Bi6CuZr6S19Cl5 in P21/m, face: (2 3 0) by r2SCAN+rVV10, with faces that a learned potential relaxed and DFT didn't -> nanoparticle formation energy ΔE_f at a size of 5 nm, using slab models relaxed only with a machine-learned interatomic potential -1.139 eV/atom